DFT-LDA gives CaGa3 (Pm-3m) a heat of formation of -0.35 eV per atom. WC predicts that tetragonal ZnMoNbTi (P4mm, no. 99) (uniaxially strained by -2% along [001]) has a density of states N(E) averaged over approximately EF ± 0.2 eV of 0.823 states/eV per atom and an avg. Fermi velocity vF of 2.896 10⁵ m/s. r²SCAN predicts that Hf4Si3Ge (Pmm2) has a cell volume per atom of 20.2 Å³ per atom. DFT-LDA gives tetragonal Al4InP5 (I-4, no. 82) a cell volume per atom of 20.8 Å³ per atom. B3PW91 gives LaAg2InO4 (P-3m1) a calculated bandgap of 2.09 eV. vdW-DF-cx predicts that K3P (P63/mmc) (+1.2% biaxial strain in the (0001) plane) has a strain energy of 1.219 meV per atom and a mean in-plane stress σ∥ (positive = tensile) of 0.455 GPa. r²SCAN+rVV10 predicts that rhombohedral PdCoGe4 (R-3m, no. 166) (ε_biax = -3% in the (0001) plane) has a cell volume per atom of 15.9 Å³ per atom. LDA (VWN) gives orthorhombic TaZrB4 (Immm, no. 71) a density of states N(E) averaged over approximately EF ± 0.2 eV of 0.237 states/eV per atom.